Calculated properties

compound, space group, case, functional, remark, result, measured
Ga8Y3, Immm, partner: Al(001), r2SCAN+rVV10, -, r2SCAN+rVV10 work of adhesion Wad with Al(001) 1.43 J m⁻²; Wad/W_coh with Al(001) (r²SCAN+rVV10) 0.58; r2SCAN+rVV10 interfacial energy with Al(001) 1.02 J m⁻², -
β-Ta2N (10-10)/hexagonal ZnO (10-10), -, -, r2SCAN+rVV10 with HSE06 band edges, this method failed a lab check: a barrier's change between two metals on one substrate, n-SBH -0.335 eV; p-SBH 2.86 eV, -
Rh (001) in contact with ZnO (10−10) (wurtzite type), -, -, r2SCAN+rVV10, this method failed a lab check: a work of adhesion's change between two substrates, ideal work of separation 2.24 J m⁻²; metal–substrate work of adhesion Wa (not exceeding 2σ_metal) 2.24 J m⁻²; contact angle 106 degrees, -
zinc monosulfide, Pbam, -, r2SCAN meta-GGA, -, shear modulus 33 GPa; tensile modulus 87 GPa, "ZnS (F-43m): Young's modulus = 74.5 GPa (Cleartran); ZnS (cubic, F-43m): shear modulus = 33 GPa (polycrystal, 293 K, isotropic average from single-crystal data)"
hexagonal Co (0001)/rhombohedral GaF3 (0001), -, -, r2SCAN+rVV10 with HSE06 band edges, this method failed a lab check: a barrier's change between two metals on one substrate, n-SBH 2.12 eV; p-SBH 5.64 eV, -
rock-salt NaI (100)/hexagonal SrAgP (10-12), -, -, r2SCAN+rVV10, -, ideal work of separation 0.521 J m⁻²; shortest nearest-neighbor distance across the interface 2.81 Å; interfacial dipole energy -0.787 eV, -
MgSc3O, P3m1, -, r2SCAN meta-GGA, the crystal is unstable, −ΔE for reaction with Mg(s) 0.09 eV per Mg atom, -
"cubic ZnS (110)/orthorhombic SrCO3 (001), lattice match 2", -, -, r2SCAN+rVV10, -, ideal work of separation 0.445 J m⁻²; shortest nearest-neighbor distance across the interface 2.01 Å; interfacial dipole energy 2.43 eV, -
trigonal ZrSe2 (0001)/orthorhombic MoO3 (100), -, -, r2SCAN+rVV10, -, ideal work of separation 0.181 J m⁻²; shortest nearest-neighbor distance across the interface 3.05 Å; interfacial dipole energy -0.650 eV, -
BaLa–a-SiO2 interface, -, -, r2SCAN meta-GGA, a learned potential made the glass, metal gate effective work function 2.68 eV; work function of the separated electrode 2.31 eV, -
amorphous Sc0.8Al0.2O1.5 on 4H-SiC, -, -, r2SCAN with hybrid band edges, a learned potential made the glass, ΔEv (hole barrier) 2.12 eV, -
rock-salt LiF (100)/cubic BaF2 (110), -, -, r2SCAN+rVV10, -, ideal work of separation 0.371 J m⁻²; shortest nearest-neighbor distance across the interface 1.93 Å; interfacial dipole energy 0.846 eV, -
LuB3, Amm2, -, r2SCAN meta-GGA, -, magnetization M 0.00 Bohr magnetons per atom, -
hexagonal Zr (10-10)/orthorhombic AlGaN2 (010) [wurtzite (10-10)], -, -, r2SCAN+rVV10, this method failed a lab check: work of separation, ideal work of separation 4.01 J m⁻², -
"junction between InAs and Al0.625Ga0.375As0.375Sb0.625, strained to InP (001)", -, -, HSE06+SOC, -, barrier height for electrons going from the first layer to the second layer 1.18 eV; barrier height for holes going from the first layer to the second layer -0.116 eV; theoretical bandgap of the first layer 0.319 eV; theoretical bandgap of the second layer 1.38 eV, -
tetragonal BaS3 (001)/cubic C (100), -, -, r2SCAN+rVV10, -, ideal work of separation 1.56 J m⁻²; shortest nearest-neighbor distance across the interface 1.80 Å; interfacial dipole energy -0.284 eV, -
"junction between GaN and AlxGa1−xN (x = 0.6875), strained to GaN (10−10)", -, -, HSE06+SOC, -, barrier height for electrons going from the first layer to the second layer 0.693 eV; theoretical bandgap of the first layer 3.22 eV; theoretical bandgap of the second layer 4.28 eV, -
Pm-3m TbHg(100) on Fm-3m LiCl(100), -, -, r2SCAN+rVV10, -, shortest nearest-neighbor distance across the interface 2.81 Å; interfacial dipole energy 1.13 eV, -
"hexagonal La (0001)/cubic BAs (111)A, lattice match 3", -, -, r2SCAN+rVV10, this method failed a lab check: work of separation, ideal work of separation 3.44 J m⁻², -
"R-3c CaCO3(10-11) on Pnna BiNbO4(010), fit 2", -, -, r2SCAN+rVV10, -, ideal work of separation 0.761 J m⁻²; shortest nearest-neighbor distance across the interface 2.37 Å; interfacial dipole energy 0.347 eV, -
W (110) in contact with MgGa2O4 (001) (spinel type), -, -, r2SCAN+rVV10, -, interfacial distance 2.01 Å, -
"cubic GaAs (111)A/rhombohedral Al2O3 (0001), lattice match 2", -, -, r2SCAN+rVV10, -, ideal work of separation 0.974 J m⁻²; shortest nearest-neighbor distance across the interface 2.17 Å; interfacial dipole energy 1.35 eV, -
bcc W (111)/rhombohedral Bi (0001), -, -, r2SCAN+rVV10, -, ideal work of separation 2.26 J m⁻²; shortest nearest-neighbor distance across the interface 2.92 Å; work function of the film minus that of the substrate 0.121 eV, -
"α-MoB (001)/cubic CaO (100), lattice match 2", -, -, r2SCAN+rVV10 with HSE06 band edges, this method failed a lab check: a barrier's change between two metals on one substrate, n-SBH 3.01 eV; p-SBH 2.30 eV, -